solute GeH2F-SiH3 in liquid H2O, bond at the dash intact, prior to any attack by B3LYP-D4/C-PCM => Ge–Si_LG distance (LG: leaving group) 2.395 angstrom
the second intermediate in the aqueous cleavage of the Ge-Si bond of GeH(OH)2-SiH3 (a cluster model of SiGe) by water (helped by NH3), 3 further explicit waters, etchant at 1 mol/L, associative path; at this point: with the bond broken and a new group on the center by B3LYP-D4/C-PCM => Ge–Si_LG distance (LG: leaving group) 4.280 angstrom